Calculated properties

formula & space group & system & theory & remark & result \\
\hline
orthorhombic La$_2$GdAl$_3$F$_{18}$ & Immm, No. 71 & - & HISS & - & net magnetic moment 0.29 μB/atom \\
Bi3SbSe4Cl4 & Cm & - & MACE-MPA-0+D3(BJ) (machine-learned potential) & - & bulk modulus 17 GPa \\
tetragonal Pt$_2$AuCu$_5$ & I4/mmm, No. 139 & zinc incorporated on the copper sublattice (next to 8 Cu and 4 Pt), on 1 of 20 sublattice sites & r2SCAN+rVV10 & - & substitution energy -0.74 eV \\
cubic CaPd$_7$ & Fm$\bar{3}$m, No. 225 & - & BLYP & - & density of states within about 0.4 eV of the Fermi level 1.164 states/eV per atom \\
Pd3S2 & R32 & - & r²SCAN & - & lattice constant a 6.173 Å; lattice constant c 7.808 Å; density 7.412 g/cm³; mean distance to the nearest neighbour 2.435 Å; shortest distance between two atoms 2.435 Å \\
monoclinic K$_2$IBr$_3$ & C2/m, No. 12 & - & r²SCAN & - & volume 40.8 Å³/atom \\
tetragonal Ba$_2$ScO$_4$ & I4/mmm, No. 139 & (001) slab, film 13.2 angstroms in thickness & r²SCAN & - & surface energy 0.53 J/m2 \\
triclinic Zn$_{10}$STe$_9$ & P1, No. 1 & neutral missing tellurium atom (site 6 of 9), 40-atom simulation cell, with respect to the elemental phases & LDA & doubtful: it includes the strain energy of another functional's geometry & formation energy 3.31 eV \\
Ta3NbSe3S3 & Pm & - & r²SCAN & - & theoretical band gap 0.00 eV \\
tetragonal CoPdNi$_2$ & I$\bar{4}$m2, No. 119 & - & GGA-PBEsol & - & lattice constant a 3.575 Å; lattice constant c 7.227 Å; density 10.17 g/cm³; mean distance to the nearest neighbour 2.528 Å; shortest distance between two atoms 2.528 Å \\
orthorhombic Cd$_4$HgS$_4$Se & Imm2, No. 44 & (010) slab, film 4.2 angstroms in thickness & r2SCAN+SOC & doubtful: it includes the strain energy of another functional's geometry & surface energy 0.33 J/m2 \\
tetragonal Nb$_4$Mn$_5$Al & P4/mmm, No. 123 & - & BEEF-vdW & - & net magnetic moment 0.12 μB/atom \\